First-principles data

When the point defect As_Si in zircon-type ZrSiO₄ is calculated with r²SCAN with HSE06 band edges (remark: this method missed its lab check on levels), the zero-phonon line for hole capture in charge state -1 is 3.93 eV, the E_rel (h⁺ capture at q = -1) is 1.38 eV, the mean phonon energy ħω for hole capture at q = -1 is 67 meV, the Huang–Rhys factor (lower bound) for hole capture in the -1 charge state is 20.7, the classical NMP hole-capture barrier (initial charge state -1) is 1.19 eV and the photoluminescence linewidth at 300 K for recombination of a valence-band hole with the defect in charge state -1 is 0.77 eV.
We ran DD-RSH-CAM on the point defect Ptᵢ in rutile tin dioxide (remark: a lower state may be missing; a charge may not be stable; this method missed its lab check on levels) and found that its zero-phonon line for hole capture in charge state +3 is 2.41 eV, its E_rel (h⁺ capture at q = +3) is 1.87 eV, its mean phonon energy ħω for hole capture at q = +3 is 53 meV, its Huang–Rhys factor (lower bound) for hole capture in the +3 charge state is 35.2 and its classical NMP hole-capture barrier (initial charge state +3) is 0.04 eV.
We ran r²SCAN with HSE06 band edges + a polaron self-interaction correction on Er on Hf's site in HfZrO4 [P-1] (an ordered alloy) (remark: a charge may not be stable; this method missed its lab check on levels) and found that its zero-phonon line energy E_ZPL for capture of an electron by the defect with charge 0 is 4.67 eV, its relaxation energy for electron capture in charge state 0 is 1.03 eV, its mean phonon energy of the q → q − 1 electron-capture transition with q = 0 is 50 meV, its HR factor S, lower limit (e⁻ capture, charge state 0) is 20.6, its classical NMP barrier (e⁻ capture, initial charge state 0) is 3.23 eV and its spectral width of the emission at T = 300 K (e⁻ capture, initial q = 0) is 0.62 eV.
When K on Al's site in alpha-Al2O3 [R-3c] is calculated with r²SCAN with HSE06 band edges + a polaron self-interaction correction, the zero-phonon line energy E_ZPL for capture of an electron by the defect with charge -1 is 5.07 eV, the relaxation energy for electron capture in charge state -1 is 1.49 eV, the mean phonon energy of the q → q − 1 electron-capture transition with q = -1 is 88 meV, the HR factor S, lower limit (e⁻ capture, charge state -1) is 16.9, the classical NMP barrier (e⁻ capture, initial charge state -1) is 2.16 eV and the spectral width of the emission at T = 300 K (e⁻ capture, initial q = -1) is 0.88 eV.
We ran DD-RSH-CAM on the point defect Ta_Al in ordered Sc₀.₁₂₅Al₀.₈₇₅N [Cm, no. 8] (ordered-alloy cell, site 2a, N coordination number 4, mean interatomic distance to these N atoms 1.91 Å) and found that its zero-phonon line for hole capture in charge state +1 is 3.76 eV, its E_rel (h⁺ capture at q = +1) is 0.84 eV, its mean phonon energy ħω for hole capture at q = +1 is 83 meV, its Huang–Rhys factor (lower bound) for hole capture in the +1 charge state is 10.1, its classical NMP hole-capture barrier (initial charge state +1) is 2.55 eV and its vertical emission energy for radiative hole capture by the +1 state is 2.92 eV.
We ran DFT-HSE06 on As on N's site in wurtzite AlN [P63mc] and found that its zero-phonon line energy E_ZPL for capture of an electron by the defect with charge +1 is 4.35 eV, its relaxation energy for electron capture in charge state +1 is 0.77 eV, its mean phonon energy of the q → q − 1 electron-capture transition with q = +1 is 76 meV, its HR factor S, lower limit (e⁻ capture, charge state +1) is 10.1, its classical NMP barrier (e⁻ capture, initial charge state +1) is 4.16 eV and its PL peak position for radiative electron capture by the +1 charge state is 3.58 eV.
When interstitial Al in B4C [Cm] is calculated with r²SCAN with HSE06 band edges (remark: a lower state may be missing; a charge may not be stable), the zero-phonon line energy E_ZPL for capture of an electron by the defect with charge +2 is 2.09 eV, the relaxation energy for electron capture in charge state +2 is 1.11 eV and the spectral width of the emission at T = 300 K (e⁻ capture, initial q = +2) is 0.59 eV.
When the point defect Pdᵢ in polar orthorhombic zirconium dioxide is calculated with r²SCAN with HSE06 band edges (remark: a lower state may be missing), the zero-phonon line for hole capture in charge state 0 is 2.82 eV, the E_rel (h⁺ capture at q = 0) is 1.44 eV, the mean phonon energy ħω for hole capture at q = 0 is 42 meV, the Huang–Rhys factor (lower bound) for hole capture in the 0 charge state is 34.7, the classical NMP hole-capture barrier (initial charge state 0) is 0.33 eV and the photoluminescence linewidth at 300 K for recombination of a valence-band hole with the defect in charge state 0 is 0.71 eV.